Calculated properties

HSE06 ΔSCF on r2SCAN+rVV10 geometries run on a-Al2O3 with OH coverage of 7.2 nm⁻², surface Al atom (bonded to 4 O, and to O of the adsorbate; 1.8 Å below the adsorbate-free surface's top heavy atom) beside reacted MeSO3H (split into CH3O3S (on Al) and H (on O)), 0.90 nm⁻² coverage (remark: its lab check passed, but had no case like this; one small patch, and a learned potential made the glass; the surface is metastable, as it has a lower form; other products may be lower) finished: Al 2p3/2 relative binding energy (substrate line set to zero) = 0.56 eV